formula & system & theory & remark & mean initial-state Ga 2p binding energy shift of 4 atoms at 2.6 Å from the defect centre, relative to the pristine crystal [eV] & mean initial-state Ga 2p binding energy shift of 5 atoms at 4.7 Å from the defect centre, relative to the pristine crystal [eV] \\
\hline
cubic gallium arsenide & point defect Moᵢ, charge state 0 & r2SCAN meta-GGA & such values missed their lab check, which had only other elements; one k-point can split like atoms by about 0.3 eV & -0.26 & -0.01 \\